{"compound": "Be/O co-substituted wurtzite Al0.75Sc0.25N (8.33% of cation sites Be, 8.33% of anion sites O)", "system": "σ = 0, monodomain, single SQS configuration, Al32Sc12Be4N44O4", "method": "r2SCAN+rVV10", "remark": "not checked against measurements", "C11 [GPa]": 298, "C12 [GPa]": 131, "C13 [GPa]": 117, "C33 [GPa]": 232, "C44 [GPa]": 101}
{"compound": "β-Si3N4", "system": "substitutional carbon on the nitrogen site, charge 0, spin 1/2, on the N site with 3 Si at a mean 1.73 Å, about C3h symmetry, nucleus: N with 3 Si at 1.73 Å, 2.85 Å from the atom with the most spin, mean of 3 alike", "method": "r2SCAN on HSE06 geometries", "¹⁴N nuclear quadrupole coupling constant [MHz]": -2.25, "atomic spin population (Voronoi partitioning) [electrons]": -0.001}
{"compound": "first intermediate in the aqueous cleavage of the Si-Si bond of Si(AsH2)(SiH3)(OH)-SiH3 (a cluster model of silicon with arsenic) by HF2⁻", "system": "3 further explicit waters, etchant at 1 mol/L, associative path; at this point: adduct", "method": "ωB97M-V/SMD//B3LYP-D4", "Si(central)–Si(leaving) Wiberg index": 0.93, "IAO atomic charge at the Si centre [e]": 0.88, "charge of the departing Si atom in the intrinsic atomic orbital basis [e]": 0.34, "Si–F Wiberg index for the newly created bond": 0.39}
{"compound": "the reaction RhCl(PF3)* → Rh(PF3)* + Cl* on Rh(111)", "method": "RPBE//rev-vdW-DF2", "remark": "this method puts whole depositions too far uphill", "ΔE of reaction with adsorbates at infinite separation [eV]": 0.17}
{"compound": "*CH4 → *CH3 + *H over Ru(0001)", "method": "RPBE//rev-vdW-DF2", "remark": "not checked against measurements", "ΔE of reaction with adsorbates at infinite separation [eV]": 0.01}
{"compound": "threefold-coordinated Si atom (two Si neighbors, one O neighbor, one dangling bond) near the substrate interface in Si(001)/SiO2/HfO2 model 2", "system": "0.5 Å into the Si from interface 4, the lower (001) face of Si against SiO2, total charge 0, reaction: Si• + H2 → Si-H + H", "method": "r²SCAN", "remark": "one path at one site in one model; the released atom ends up bonded, not free; only H's modes are counted; the same calculation in HSE06 missed its lab check", "ΔZPE of the forward barrier for H [eV]": -0.060, "zero-point energy contribution to the forward reaction barrier for deuterium [eV]": -0.042, "ZPE correction to the reverse activation energy (H) [eV]": -0.169, "zero-point energy correction to the reverse barrier for deuterium [eV]": -0.120, "ZPE(final state) − ZPE(initial state), H isotope [eV]": 0.109, "ZPE(final state) − ZPE(initial state), D isotope [eV]": 0.077}
{"compound": "the reaction BCl2* → BCl* + Cl* on Mo(110)", "method": "rev-vdW-DF2", "B–Cl distance in the transition state, breaking bond [Å]": 2.18, "magnitude of the TS imaginary frequency with the slab atoms held fixed [cm⁻¹]": 156, "total net Bader charge of the adsorbed species in the TS geometry [e]": -0.95, "zero-point vibrational energy correction to the forward reaction barrier [eV]": -0.02}
{"compound": "V_O with 2 added H near the a-Al2O3/a-InGaZnO4 interface", "system": "1.2 Å into the a-Al2O3 from interface 1", "method": "HISS", "remark": "one site in one model; one charge is only metastable; the passivant doesn't stay bonded at the defect; includes a wider rearrangement of the stack; an unsure charge correction; its depth differs with its charge; the same calculation in HSE06 missed its lab check", "+4/+3 trap level above the valence band edge of amorphous InGaZnO4 [eV]": 4.13}
{"compound": "bare W(110)", "system": "reaction C2H5O* → C2H4O + H* at a full inhibitor layer of ethanol (bound by EtOH → C2H5O* + ½ H2; 6.7 per nm²), 1.48 nm² cell", "method": "optB88-vdW//r2SCAN+rVV10", "remark": "r2SCAN+rVV10 missed its lab check on layers' densities and losses", "activation energy [eV]": 0.86, "ΔEr (products adsorbed on the surface) [eV]": 0.25, "ΔE_rxn (separated products) [eV]": 1.48, "E_des of the gaseous product [eV]": 1.23}
{"compound": "gas-phase reaction Al(CH3)2Cl → Al(CH2)Cl + CH4", "method": "ωB97M-V//PBE0-D3(BJ)", "remark": "this method missed its lab check on main-group barriers", "single-step activation enthalpy at 298 K [kJ mol⁻¹]": 342.5}
{"compound": "B2 AgCd", "system": "r2SCAN-relaxed structure", "method": "HSE", "remark": "the lattice has imaginary phonons at 295 K in one or more functionals", "ρλ at constant λ [×10⁻¹⁶ Ω m²]": 9.16}
{"compound": "the aqueous oxidation of the Si-Si bond of Si(SiH3)F2-SiH3 (a cluster model of silicon) by H2O2 with HF", "system": "3 further explicit waters, etchant at 1 mol/L, its parts already together, multistep oxidation", "method": "LC-ωPBE-D3(BJ)/SMD//B3LYP-D4", "remark": "this method missed its lab check", "ΔG‡(25 °C, largest rise from reactants or any earlier minimum) [kJ mol⁻¹]": 83.8, "log10 of the Eyring rate constant per bond (s⁻¹) at 25 °C and 1 M preassociated etchant": -1.9}